Task: estimate the MACE-MPA-0+D3(BJ) (machine-learned potential) result for SrPbTi$_2$O$_6$ (I$\bar{4}$2m, #121) (remark: doubtful: the cell and its end members may not have kept one structure).
Answer: energy of mixing from SrTiO3 and PbTiO3 in the I4/mcm structure -10.32 meV/atom